Calculations on Nd2CuO4 (I4/mmm) (+1.5% uniaxial strain along [001]) with LDA yield a net moment of 0.80 μB/atom.